{"formula": "WTe2", "case": "2D sheet, +1.6% equibiaxial in-plane strain", "xc": "r2SCAN meta-GGA", "average DOS within approximately ±0.2 eV of the Fermi level [states/eV per atom]": 0.119}
{"formula": "InGaAsCl", "sg": "No. 156", "xc": "r2SCAN meta-GGA", "average DOS within approximately ±0.2 eV of the Fermi level [states/eV per atom]": 0.230}